Simulation summary

Q: What does r²SCAN give for the recoil ejection of SiO from the surface of oxygen-modified β-Si3N4(10-10) (formerly bare, 2 N substituted by 3 O, 6.0 per nm²) (kick along the outward normal to the group SiO as a whole with ligands that it shared with its neighbours, which has 3 Si-O and 1 O-Si bonds to the surface and whose Si lies 2.42 Å below the highest atom, 1.32 nm² cell at 0 K)?
A: The average QTAIM charge of the Si atoms directly bonded to it before the impulse is 3.19 e.